Computed values

In1 Mn1 Nb2 (space group P4/mmm, no. 123), under biaxial strain of -0.5% in the (001) plane; WC; density of states within about 0.2 eV of the Fermi level 0.761 states/eV per atom; mean Fermi velocity 3.400 10⁵ m/s
H7 K1 Mn2 (space group Cmmm, no. 65); TM; density of states within about 0.2 eV of the Fermi level 0.242 states/eV per atom; spin polarisation near the Fermi level -45.66 %; largest spin moment on one atom 3.284 μB
Co1 Pt1 Ru1 V1 (space group Pmmm, no. 47); r2SCAN meta-GGA; energy of formation -0.27 eV per atom
Mn3 Sn1 (space group P6_3/mmc, no. 194), at 2 GPa; HSE06 hybrid DFT; net moment 2.61 μB per atom
Fe1 P2 Rh1 (space group P2_1/m, no. 11); r2SCAN meta-GGA; density of states within about 0.2 eV of the Fermi level 0.204 states/eV per atom
Bi1 O2 Te1 Y1 (space group P2_1/m, no. 11); GGA-PBEsol; energy of formation -1.99 eV per atom
Mn1 Te1 (space group P6_3/mmc, no. 194), under biaxial strain of +2% in the (0001) plane, other dimensions fixed; GGA-PBEsol; mean distance to the nearest neighbour 2.820 Å; shortest distance from Te to its first shell of neighbours 2.820 Å; longest distance from Te to its first shell of neighbours 2.820 Å
Se3 Sn2 Sr1 (space group Immm, no. 71), uniaxial [010] strain of +2.4%, laterally clamped; HSE03; calculated band gap 0.89 eV